Task: estimate the GGA-PBEsol result for the neutral nitrogen vacancy (V_N) (site 1 of 2) in β-trisilicon tetranitride (28-atom supercell).
Answer: mean outward displacement of first-shell atoms from the defect site -0.093 Å and displacement d_max of the most displaced host atom 0.095 Å

Task: estimate the GGA-PBEsol result for a neutral sulfur-on-selenium antisite defect (S_Se) in Cd₃ZnS₃Se (Ima2) (32-atom supercell).
Answer: mean outward displacement of first-shell atoms from the defect site -0.082 Å and displacement d_max of the most displaced host atom 0.091 Å

Q: What does PBE+D3(BJ) give for the neutral nitrogen vacancy (V_N) in AlBNP (P3m1) (36-atom supercell)?
A: The mean outward displacement of first-shell atoms from the defect site is 0.029 Å and the displacement d_max of the most displaced host atom is 0.241 Å.

Q: What does GGA-PBEsol give for the neutral antimony vacancy (V_Sb) (next to 4 Ga) in Ga₂AlSb₃ (I4̄m2) (30-atom supercell at -1% (001) epitaxial strain)?
A: The mean outward displacement of first-shell atoms from the defect site is -0.424 Å and the displacement d_max of the most displaced host atom is 0.427 Å.

Task: estimate the GGA-PBEsol result for a neutral Cs vacancy in Cs2PtI6 (Fm-3m) (36-atom cell).
Answer: mean outward displacement of first-shell atoms from the defect site 0.011 Å and displacement d_max of the most displaced host atom 0.019 Å

Task: estimate the PBE+D3(BJ) result for the neutral tellurium vacancy (V_Te) (site 1 of 2) in InGa₃Te₂Se₂ (P3m1) (32-atom supercell).
Answer: mean outward displacement of first-shell atoms from the defect site -0.224 Å and displacement d_max of the most displaced host atom 0.234 Å

Task: estimate the GGA-PBEsol result for a neutral Pt vacancy (next to 6 Ni, 2 Pt and 4 Sb) in Pt3Ni3Sb2 (P-4m2) (32-atom cell).
Answer: mean outward displacement of first-shell atoms from the defect site -0.065 Å and displacement d_max of the most displaced host atom 0.513 Å

Q: What does GGA-PBE give for the neutral germanium vacancy (V_Ge) in GeSnO₄ (P2₁/c) (36-atom supercell)?
A: The mean outward displacement of first-shell atoms from the defect site is 0.124 Å and the displacement d_max of the most displaced host atom is 0.327 Å.

Task: estimate the GGA-PBE result for the neutral nickel vacancy (V_Ni) (next to 5 Co, 3 Ge, 3 Ni and 2 Si) in Co₂Ni₂SiGe (Pm) (24-atom supercell).
Answer: mean outward displacement of first-shell atoms from the defect site -0.024 Å and displacement d_max of the most displaced host atom 0.172 Å

Q: What does r²SCAN give for a neutral aluminum-on-vanadium antisite defect (Al_V) in 211 MAX phase vanadium aluminium carbide (32-atom supercell)?
A: The mean outward displacement of first-shell atoms from the defect site is 0.031 Å and the displacement d_max of the most displaced host atom is 0.044 Å.

Q: What does GGA-PBE give for the neutral aluminum vacancy (V_Al) in Ti₄CdAlC₂ (P6̄m2) (32-atom supercell)?
A: The mean outward displacement of first-shell atoms from the defect site is 0.007 Å and the displacement d_max of the most displaced host atom is 0.032 Å.

Task: estimate the GGA-PBE result for the neutral ruthenium vacancy (V_Ru) in RuPt₂ (Immm) (27-atom supercell).
Answer: mean outward displacement of first-shell atoms from the defect site -0.025 Å and displacement d_max of the most displaced host atom 0.068 Å